Simulation summary

DFT (PBE) run on TaSi in Cmmm, on the lattice of ZrSi finished: DOS near EF (about ±0.2 eV) = 0.520 states/eV per atom, average vF = 7.412 10⁵ m/s
DFT (PBEsol) run on Cu6Zn in #166, (0001) in-plane biaxial strain of +3%, no out-of-plane cell relaxation finished: DOS near EF (about ±0.2 eV) = 0.292 states/eV per atom, strain energy = 20.12 meV atom⁻¹, mean in-plane normal stress in the tension-positive convention = 8.948 GPa